| Formula | Space group | Case | Functional | Result |
|---|---|---|---|---|
| In2SbAs | P-4m2 | - | r²SCAN+rVV10 | theoretical density 5.65 g/cm³; energy above the lowest-energy combination of other phases 23 meV per atom; crystal binding energy relative to isolated atoms 3.05 eV atom⁻¹; density of states at the Fermi level 0.00 per eV per atom |
| BaTi(PO4)2 | C2/c | - | an optimally tuned hybrid (PBE-based, with a spin-orbit correction) | calculated lowest direct band gap minus fundamental band gap from the optimally tuned hybrid 0.02 eV |
| ZrGeSb | P4/nmm | - | r²SCAN+rVV10 | theoretical density 7.54 g/cm³; energy above the lowest-energy combination of other phases 2 meV per atom; crystal binding energy relative to isolated atoms 4.96 eV atom⁻¹; density of states at the Fermi level 0.31 per eV per atom |
| Ge2Te3 | R-3m | temperature: 300 | r²SCAN+rVV10 | τ_4ph⁻¹/τ_tot⁻¹ for heat-carrying modes (r2SCAN-BTE, T = 300 K) 7.8 %; mean free path above which phonons carry half of the heat at room temperature (Boltzmann transport, r²SCAN) 11.0 nm |
| Sc3SiTe2 | C2/m | - | Meep, on r²SCAN | wire-grid PER at 365 nm 23.2 dB; WGP transmittance at 365 nm 67 % |
| Ag3BiMg2O6 | R-3c | - | r2SCAN | B0 112 GPa |
| Ti8ON7 | Fm-3m | - | r2SCAN | net magnetic moment μ 0.00 μ_B/atom |
| Ca2Au3Ga2 | Cmcm | - | r2SCAN | theoretical density 8.98 g/cm³; energy above the lowest-energy combination of other phases 17 meV per atom; crystal binding energy relative to isolated atoms 3.58 eV atom⁻¹; density of states at the Fermi level 0.35 per eV per atom |
| LaMg2Bi2 | P-3m1 | - | optB86b-vdW | theoretical density 6.55 g/cm³; energy above the lowest-energy combination of other phases 32 meV per atom; density of states at the Fermi level 0.54 per eV per atom |
| rutile-type VF2 | - | - | r²SCAN+rVV10 | net magnetic moment μ 0.00 μ_B/atom |
| MgHg2Te3 | Cc | - | r²SCAN+rVV10 | theoretical density 6.53 g/cm³; energy above the lowest-energy combination of other phases 14 meV per atom; crystal binding energy relative to isolated atoms 2.24 eV atom⁻¹ |
| Al2SiSe | I-42d | - | r2SCAN | theoretical density 2.85 g/cm³; energy above the lowest-energy combination of other phases 71 meV per atom; crystal binding energy relative to isolated atoms 3.96 eV atom⁻¹ |